Calculated properties

With ωB97M-V/SMD//B3LYP-D4, we obtain for the aqueous cleavage of the Al-O bond of Al(OH)2(H2O)-OAl(OH)2(H2O) (a cluster model of Al2O3) by H3PO4 (3 further explicit waters, etchant at 1 mol/L, a path on which the metal first binds the new group) (remark: this method missed its lab check; the change with temperature is unreliable; the metal has fewer neighbors than in many solids, so may react far more easily than its film; the metal may hold too few waters; ωB97M-V's barriers on metals are below measured ones; forms with a further bridge, which can be much lower, were left out) a Gibbs energy barrier at 80 °C (largest rise from the reactants or any minimum reached first) of 52.1 kJ/mol, a log10 of the Eyring rate per bond in s⁻¹ (80 °C, 1 mol/L of etchant) of 5.2, a Gibbs energy barrier at 160 °C (largest rise from the reactants or any minimum reached first) of 52.7 kJ/mol and a log10 of the Eyring rate per bond in s⁻¹ (160 °C, 1 mol/L of etchant) of 6.6.
With r2SCAN on r2SCAN+rVV10 geometries, we obtain for a C atom (bonded to 3 H and C) of intact adsorbed acetic acid on bare monoclinic-phase HfO2 (001) substrate (adsorbed at an areal density of 0.95/nm²) (remark: the surface is metastable, as it has a lower form; at best metastable, as a reacted form is lower; a bond of the surface opens) a Bader charge of C (ground state) of 0.04 e, a Bader charge of C (with the core hole, counting its charge) of -1.07 e and an adsorbate's gain of Bader electrons with the core hole (which overstates the charge transfer) of 0.21.